| Crystal | Space group | System | Method | Remark | Result |
|---|---|---|---|---|---|
| VHfTaS6 | P3m1, #156 | at the lattice parameters of VHfTaSe6 | PBE+D3(BJ) | - | density of states within about 0.2 eV of the Fermi level 0.408 states/eV per atom; spin polarisation near the Fermi level 48.64 %; largest spin moment on one atom 1.183 μB |
| WMo3N2 | C2/m, #12 | (010)-plane biaxial strain: +1% | DFT-LDA | - | volume 11.9 Å³ per atom |
| SnPb3Si | R3m, #160 | - | GGA-PBE | - | density of states within about 0.2 eV of the Fermi level 0.215 states/eV per atom |
| B6N5As | Cm | at 12 GPa | GFN1-xTB (tight binding) | - | computed smallest direct gap 2.588 eV |
| ZrTi3O8 | Cm, #8 | +3% biaxial strain parallel to (010), zero out-of-plane strain | rigid-ion Morse (force field) | - | energy relative to the unstrained cell 27.84 meV/atom; mean in-plane stress, positive in tension 11.23 GPa |
| Ba3Bi2O6 | I4/mmm, #139 | at the lattice parameters of Ba3In2O6 | MACE-MPA-0 (machine-learned potential) | - | bulk modulus 103 GPa |
| SnGe4S5 | I4/mmm, #139 | - | r2SCAN meta-GGA | doubtful: it includes the strain energy of another functional's geometry | formation energy -0.19 eV per atom |
| SnSi2O6 | C222 | - | r2SCAN meta-GGA | doubtful | hole mass (harmonic mean over directions) 1.980 m_e |